When interstitial K near the interface of SiO2 on Si3N4 (2.6 Å into the amorphous SiO2 from interface 2, bonded to 7 O at charge +1) is calculated with TASK (remark: one site in one model; shallow levels aren't counted), the charge state stable throughout the band gap of amorphous Si3N4 is 1 e.